Computed values

1. V2NiSi2 (Immm): RPA@r2SCAN enthalpy of formation -0.46 eV/atom
2. AlAuI4 (I-4, tetragonal): PET-OMAD-S+D3(BJ) (machine-learned potential) enthalpy of formation -0.67 eV/atom
3. AgGaHg2Te4 (I-42m, tetragonal): hybrid DFT (HSE06) enthalpy of formation -0.34 eV/atom
4. CsSe3Si (P-1, triclinic): rSCAN (remark: doubtful: it includes the strain energy of another functional's geometry) enthalpy of formation -0.84 eV/atom
5. LiPbSb (P4/nmm): PET-OMAD-S+D3(BJ) (machine-learned potential) enthalpy of formation -0.32 eV/atom
6. Al2InN4Sc (P2/m, monoclinic): OFR2 enthalpy of formation -1.13 eV/atom
7. Au2LaSn2 (I4/mmm, tetragonal): hybrid DFT (HSE06) enthalpy of formation -0.64 eV/atom
8. K4PdP2S8 (P-1): MACE-MPA-0+D3(BJ) (machine-learned potential) enthalpy of formation -0.95 eV/atom
9. HfRh (Cmcm): DFT (r2SCAN) enthalpy of formation -0.90 eV/atom; vs experiment: HfRh (phase not stated): formation enthalpy -191.6 kJ/mol, or -0.9929 eV/atom (calorimeter at 1400 K, high-temperature mixing calorimetry)
10. CsIr3Rb2S6 (Cm, monoclinic): r2SCAN-L (remark: doubtful: it includes the strain energy of another functional's geometry) enthalpy of formation -0.80 eV/atom
11. AlAs3In4Sb2 (Cm, monoclinic): DFT (PBEsol) enthalpy of formation -0.16 eV/atom
12. Hf3SeTe (Cmcm, orthorhombic): DFT (LDA) (remark: doubtful: it includes the strain energy of another functional's geometry) enthalpy of formation -0.80 eV/atom
13. GaTi3Zn2 (P4/mmm, tetragonal): RPA@r2SCAN enthalpy of formation -0.30 eV/atom
14. K2TeO4 (I4/mmm): DFT (r2SCAN) enthalpy of formation -1.59 eV/atom
15. BTb2 (R-3m, rhombohedral): DFT (r2SCAN) enthalpy of formation -0.10 eV/atom
16. H2PdRb2 (I4/mmm, tetragonal): PET-OMat-S (machine-learned potential) enthalpy of formation -0.24 eV/atom